Simulation summary

- GeSi2N4 (space group #9), -2% biaxial strain in the (001) plane: GFN1-xTB (tight binding) energy relative to the unstrained cell 9.750 meV/atom, mean in-plane stress, positive in tension -7.338 GPa
- Al2GaSb3 (space group #156), +1.2% uniaxial strain along [0001]: GGA-PBE energy relative to the unstrained cell 1.154 meV/atom, uniaxial stress, positive in tension 1.048 GPa